Computed values

formula  symmetry  system  functional  remark  result
N₅Nb₂Ti₂Zr  I4mm  As_{N} (next to 5 Ti and 1 Zr), sublattice concentration 1/25  r2SCAN  -  lattice constant a 3.133 Å; lattice constant c 22.24 Å; mean distance from the doped site to its 6 nearest neighbours 2.459 Å; change in volume per atom 3.116 %
Cd6Se4TeS  C222  -  PET-OMat-S (machine-learned potential)  -  shear modulus (Hill average) 14.79 GPa; Young's modulus (Hill average) 39.91 GPa; highest zone-centre vibration of the computed cell 243.0 cm⁻¹; energy of mixing from Cd3Se2Te and Cd3Se2S in the I-4m2 structure 1.842 meV/atom; Poisson's ratio (Hill average) 0.349; longitudinal speed of sound in a polycrystal 3.485 km/s
RbIrPoO6  P312  -  r2SCAN  -  volume 17.8 Å³/atom
TaWMoP3  R3  V substituting for W, 1 in 4  r2SCAN  -  lattice constant a 5.642 Å; lattice constant c 9.659 Å; mean distance from the doped site to its 6 nearest neighbours 2.441 Å; change in volume per atom -0.512 %
Br₆IrNaRb₂  C2/m  -  PET-MAD-S 1.6 (machine-learned potential)  -  volume 33.0 Å³/atom
AlGaSeTe  P3m1  Se_{Ga}⁰ (next to 1 Al and 3 Te), 48-atom simulation cell  r2SCAN+D4  -  net spin moment of the cell 1 μB; largest spin moment on one atom 0.310 μB
CuIn₅Y  P4/mmm  Cu_{In}⁰ (12-fold site), 28-atom simulation cell  PBEsol  -  density of states within about 0.4 eV of the Fermi level 0.442 states/eV per atom
Ga₃In(1 0 0) surface  I4/mmm  film 6.1 angstroms in thickness  HISS  doubtful: it includes the strain energy of another functional's geometry  surface energy 0.54 J/m2
Ag₃HfS₄  P-43m  V_{Hf}⁰, 32-atom simulation cell  vdW-DF2  -  density of states within about 0.4 eV of the Fermi level 0.731 states/eV per atom
Mg₄O₁₂Ti₃Zr  P-1  -  HSE06  -  hole mass (harmonic mean over directions) 0.783 m_e
HfS₄Se₂Sn₂  C2/m  -  r2SCAN+D3(BJ)  -  formation energy -0.89 eV/atom
AlCu₁₂Sn₃  P-6m2  -  PBEsol  -  density of states within about 0.4 eV of the Fermi level 0.295 states/eV per atom
EuGe₃Pt(1 0 0) surface  I4mm  film 8.9 angstroms in thickness  optPBE-vdW  -  magnetic moment 1.36 μB/atom
Co6CuAg  Pmm2  -  HSE06  doubtful: the cell isn't fully relaxed  volume 13.0 Å³/atom
Fe2Ge  -  (110) film, about 11 Å thick  BEEF-vdW  -  magnetic moment 1.53 μB/atom
Cu₂ScY  P4/mmm  -  r2SCAN+SOC  -  density of states within about 0.2 eV of the Fermi level 0.583 states/eV per atom; mean Fermi velocity 4.850 10⁵ m/s
Cd2TaNbO7  Cm  -  HSE06  -  calculated band gap 4.69 eV
Ge₂Pt₃SiTi₃  P-62m  -  r2SCAN-L  doubtful: the average over energy may be far from the value at the Fermi level itself, and can even change the other way  density of states within about 0.4 eV of the Fermi level 0.662 states/eV per atom
As₂Ba₄ClI  P2/m  Asᵢ⁰, 32-atom simulation cell  HSE06  doubtful  calculated widest gap near the Fermi level 0.839 eV
BPd₂  Pnnm  -  HSE06  -  calculated band gap 0.00 eV
CoRu₃V₄  P4/mmm  -  PBEsol  -  volume 12.7 Å³/atom
K₂O₄OsRb(1 0 0) surface  I-4m2  film 15.8 angstroms in thickness  r2SCAN  doubtful: the reference from which the result counts may be unsound  surface energy 0.48 J/m2
w-aluminum nitride  -  Br_{N}, sublattice concentration 1/36  LDA  doubtful: it includes the strain energy of another functional's geometry  substitution energy 8.99 eV
PtRh₂(1 0 0) surface  Pnma  film 8.1 angstroms in thickness  PBEsol  -  density of states within about 0.2 eV of the Fermi level 1.929 states/eV per atom
GaIn₃S₄  Pm  Se_{S} (site 4 of 4), sublattice concentration 1/16  HSE06  -  substitution energy 0.15 eV
Sc₃Si₂Zn₄(10-10) surface  P-62m  film 11.1 angstroms in thickness  HISS  doubtful: it includes the strain energy of another functional's geometry  surface energy 1.62 J/m2
Pb₄Se₅Sn  Immm  -  PBEsol  -  calculated band gap 0.00 eV
CoPt3  R-3m  (11-20) surface, 4.1 Å film  HSE12s  -  calculated band gap 0.00 eV
Cd₂Nb₃  Fmmm  -  r2SCAN  -  volume 19.2 Å³/atom
Y2Rh3Sn5  Cmc21  Cd substituting for Sn (site 2 of 5), 10% Cd  r2SCAN+D3(BJ)  -  density of states within about 0.4 eV of the Fermi level 0.468 states/eV per atom
PdPt₈(1 1 0) surface  I4/mmm  film 11.7 angstroms in thickness  r2SCAN+SOC  -  density of states within about 0.2 eV of the Fermi level 1.627 states/eV per atom
Nb₂Te₃  P2₁/m  -  HISS  -  calculated band gap 0.00 eV